DFT results

Within harmonic transition-state theory on rev-vdW-DF2, the reaction RhH(PF3)4* → RhH(PF3)3* + PF3* on Rh(111) precovered with 5.1 P per nm² (1.57 nm² cell) (remark: this method missed its lab check on clean surfaces' barriers; the surface itself rearranges) is found to have a log10 of the backward rate constant in site⁻¹ s⁻¹ at 300 °C and unit coverages of -9.1.

Within harmonic transition-state theory on optB88-vdW//rev-vdW-DF2, *Si$_2$H$_6$ + *Cl → *SiH$_3$SiH$_2$ + *HCl on MoSi$_2$(10$\bar{1}$1) (hexagonal, Si-terminated) (remark: the same calculation in rev-vdW-DF2 missed its lab check on barriers; a bond is so stretched that an adsorbate may be little more than its pieces) is found to have a log10 of the backward rate constant in site⁻¹ s⁻¹ at 300 °C and unit coverages of 2.8.

Within harmonic transition-state theory on rev-vdW-DF2, the reaction H2* + Cl* → HCl* + H* on Mo(110) precovered with 8.9 Cl per nm² (1.12 nm² cell) (remark: this method missed its lab check on clean surfaces' barriers; the layer rearranges into a higher form than its reference, and a lower one may exist; the barrier may be too high, as the path starts above the reactants' lowest state) is found to have a log10 of the backward rate constant in site⁻¹ s⁻¹ at 300 °C and unit coverages of 5.8.

Al(CH$_3$)$_2$F(ads) → Al(CH$_3$)$_2$(ads) + F(ads) on the Ru(0001) surface was studied in harmonic transition-state theory on optB88-vdW//rev-vdW-DF2 (remark: the same calculation in rev-vdW-DF2 missed its lab check on barriers; only an estimate, as no saddle converged; a reactant or product has no intact minimum), where its log10 of the backward rate constant in site⁻¹ s⁻¹ at 300 °C and unit coverages equals 12.1.

the reaction SiBr2I2* → SiBrI2* + Br* on Si-terminated C49-TiSi2(021) (axes a < c < b) was studied in harmonic transition-state theory on r2SCAN+rVV10//rev-vdW-DF2 (remark: the same calculation in rev-vdW-DF2 missed its lab check on barriers; the surface itself rearranges; an adsorbate has partly split; the path may rise further; only an estimate, as no saddle converged), where its log10 of the backward rate constant in site⁻¹ s⁻¹ at 300 °C and unit coverages equals -3.0.